Simulation summary

Hg3K2Rb (space group Cmcm, #63) / r2SCAN+rVV10 / energy width ΔE of the transparent range above the lowest plasmon resonance 0.39 eV / spectral bandwidth of optical hyperbolicity 0.42 eV / C* value in CIELAB colour space 60 / CIELAB lightness 76 / CIELAB a* 3 / b* (yellowness/blueness) 60
Bi2CaTe4 (space group R-3m, #166) / r2SCAN+rVV10 / formation enthalpy -0.72 eV per atom